Simulation summary

Q: What does SevenNet-0 (machine-learned potential) give for HfN (Fm-3m) (on the lattice of TiN)?
A: The Voigt–Reuss–Hill shear modulus is 156.7 GPa, the Hill-averaged Young's modulus is 414.3 GPa, the stiffness matrix element C11 is 1308 GPa, the stiffness matrix element C12 is -71.24 GPa, the stiffness matrix element C44 is 16.72 GPa and the ν (Hill average) is 0.322.
Experiment gives unstrained HfN (cubic, Fm-3m) a Poisson's ratio of 0.25. Experiment gives unstrained HfN (rock salt, Fm-3m) a shear modulus of 174 GPa and a Young's modulus of 498 GPa (orientation average from single-crystal elastic constants).

Q: What does PET-OMat-S+D3(BJ) (machine-learned potential) give for ordered ZrSe1.5S0.5 (Cm, #8)?
A: The mean atomic volume is 23.8 Å^3/atom.

Task: estimate the HSEsol result for Ba3SrTa2O9 (P-3m1, #164).
Answer: calculated bandgap energy 4.97 eV

Task: estimate the GGA-PBE result for InGa3Al2N6 (Cm, #8).
Answer: conduction-band effective mass 0.19 m0

Task: estimate the PET-OMAD-S (machine-learned potential) result for Ba2CaHf3O9 (Amm2) (+2.4% uniaxial strain along [100]).
Answer: strain-induced change in total energy 6.771 meV per atom and uniaxial stress (tension positive) 6.277 GPa

Task: estimate the SevenNet-0 (machine-learned potential) result for LiYZn4Ge4 (P4mm, #99) (remark: without LO-TO splitting).
Answer: highest phonon wavenumber at q = 0 (without LO–TO splitting) 252 cm⁻¹

Q: What does r²SCAN+D3(BJ) give for AlBN2 (Pmm2, #25) (at a pressure of 4 GPa)?
A: The conduction-band effective mass is 0.46 m0.

Task: estimate the GGA-PBEsol result for ordered TaAs1.5P0.5 (Cm, #8) (ε_[001] = +1%, uniaxial).
Answer: frequency of the lowest Γ-point optical mode (negative values denote imaginary frequencies) 125.9 cm⁻¹